{"compound": "Sc2HfO5", "space_group": "Cmc21", "method": "PBEsol", "density ρ [g/cc]": 5.472, "avg. NN distance rNN [Å]": 2.027, "unit-cell parameter a [Å]": 3.932, "lattice parameter b [Å]": 10.35, "c-axis lattice parameter [Å]": 10.40, "mean distance between the hafnium site and the 6 closest atoms [Å]": 2.081}
{"compound": "Fe2PtMn9", "space_group": "P4/mmm", "system": "+3% uniaxial strain along [100]", "method": "SevenNet-0 (machine-learned potential)", "volume [Å³/atom]": 11.3}
{"compound": "BaSnS2", "space_group": "P2_1/c", "system": "+1% uniaxial strain along [010]", "method": "PBEsol", "lowest Γ-point phonon frequency excluding acoustic modes (imaginary reported as negative) [cm-1]": 22.14, "ε∞ (isotropic average)": 7.722, "zero-frequency electronic refractive index (directional average)": 2.779}
{"compound": "ZrPtS2Se2", "space_group": "Pm", "method": "PBE+D3(BJ)", "GH [GPa]": 25.24, "Young's modulus E in the Hill approximation [GPa]": 63.28, "VRH Poisson's ratio": 0.254}
{"compound": "HfSi2CGe2", "space_group": "P3m1", "method": "PET-MAD-S 1.6 (machine-learned potential)", "enthalpy of formation [eV per atom]": -0.05}
{"compound": "schuetteite (Hg3SO6)", "space_group": "P3_121", "system": "+2.4% biaxial strain in the (0001) plane, other dimensions held", "method": "rev-vdW-DF2", "remark": "doubtful: the gap is so narrow that the bands may be inverted", "hole conductivity effective mass (directional harmonic mean) [m0]": 1.818}
{"compound": "Hf3ZrO8", "space_group": "P4/mmm", "method": "HSE06@PBE", "calculated lowest direct band-gap energy E_dir [eV]": 5.371}
{"compound": "Pb2SbTaO6", "space_group": "Amm2", "method": "PBEsol", "electron effective mass m* [m0]": 0.60}